Q: What does r2SCAN give for BaGaKMgSe4 (#82)?
A: The atomic volume is 29.1 Å^3/atom.

Task: estimate the r²SCAN+U result for GeMnO6Sn (#149).
Answer: atomic volume 10.1 Å^3/atom

Q: What does PBEsol give for CsZnScS3 (cesium zinc scandium sulfide) (#63)?
A: The atomic volume is 24.1 Å^3/atom.

Task: estimate the r²SCAN+rVV10 result for As2HfSe2 (#166).
Answer: atomic volume 25.6 Å^3/atom

Q: What does r2SCAN give for Li2TiS3 (lithium titanium sulfide) (#12)?
A: The atomic volume is 16.4 Å^3/atom.

Q: What does r2SCAN give for SiSnTe2 (#8)?
A: The atomic volume is 29.3 Å^3/atom.

Q: What does HSE06 give for RaNiO3 (P63/mmc)?
A: The atomic volume is 13.9 Å^3/atom.

Q: What does r2SCAN give for InGaF6 (Pbcn)?
A: The atomic volume is 13.0 Å^3/atom.

Task: estimate the r2SCAN result for Ca2Zr3O8 (calcium zirconium oxide) (#12).
Answer: atomic volume 14.3 Å^3/atom

Q: What does r2SCAN give for CsHg2AlSe4 (cesium mercury aluminum selenide) (#152)?
A: The atomic volume is 32.0 Å^3/atom.

Task: estimate the r2SCAN result for In6IrO12 (indium iridium oxide) (#148).
Answer: atomic volume 12.2 Å^3/atom

Q: What does r2SCAN give for Ba4Pb3Ti4Nb4O24 (P-3m1)?
A: The atomic volume is 13.5 Å^3/atom.